SrZnOTe (P63mc, hexagonal), (10-10) facet, atoms: as cut by r2SCAN+rVV10 => ionisation energy I at the semilocal level 4.58 eV, EA (semi-local DFT) 2.01 eV
BiO2 (C2/c, monoclinic), (100) facet, against: InP by r2SCAN+rVV10 => ionisation energy I at the semilocal level 5.65 eV, EA (semi-local DFT) 4.30 eV
Li4Hf3S8 (R-3m, rhombohedral), (0001) facet by r2SCAN+rVV10 => ionisation energy I at the semilocal level 4.36 eV, EA (semi-local DFT) 3.34 eV
Cu2CdSiSe4 (I-42m, tetragonal), (001) facet by r2SCAN+rVV10 => ionisation energy I at the semilocal level 4.84 eV, EA (semi-local DFT) 4.07 eV